{"compound": "red bronze Mo₃KO₉", "space_group": "C2/m", "method": "rev-vdW-DF2", "local spin moment on Mo [μ_B]": 0.00}
{"compound": "delta-MoN", "space_group": "P6₃mc", "method": "HSE06+D3", "local spin moment on Mo [μ_B]": 0.00}
{"compound": "Mo₃Sb₇", "space_group": "Im-3m", "method": "AM05", "local spin moment on Mo [μ_B]": 0.00}
{"compound": "Mo₂S₃", "space_group": "P2₁/m", "method": "vdW-DF2", "local spin moment on Mo [μ_B]": 0.00}
{"compound": "GaMo4S8", "space_group": "F-43m", "method": "BLYP", "local spin moment on Mo [μ_B]": 0.17}
{"compound": "Mo₅Ge₃", "space_group": "P6₃/mcm", "method": "AM05", "local spin moment on Mo [μ_B]": 0.00}
{"compound": "Mo₂N", "space_group": "I4₁/amd", "method": "r2SCAN+rVV10", "local spin moment on Mo [μ_B]": 0.00}
{"compound": "MoBr₃", "space_group": "Pmmn", "method": "r2SCAN+D3", "local spin moment on Mo [μ_B]": 1.88}
{"compound": "MoF₅", "space_group": "C2/m", "method": "MS2", "local spin moment on Mo [μ_B]": 0.46}